DFT results

Calculations on Ta5NbTe8 [No. 6] with OFR2 (remark: doubtful: it includes the strain energy of another functional's geometry) yield an enthalpy of mixing ΔH_mix from the P63/m end members Nb3Te4 and Ta3Te4 of -0.913 meV per atom. With OFR2, we obtain for Ta2NbTe4 [No. 6] (remark: doubtful: it includes the strain energy of another functional's geometry) an enthalpy of mixing ΔH_mix from the P63/m end members Nb3Te4 and Ta3Te4 of -1.635 meV per atom.